Computed values

rev-vdW-DF2 run on BH2 adsorbed on Ru(0001) precovered with 11.8 O per nm², 1.02 nm² cell finished: nearest surface Ru distance from adsorbate B = 2.14 Å, nearest surface Ru distance from adsorbate H = 1.73 Å, d_max(B-H) within the adsorbate = 1.37 Å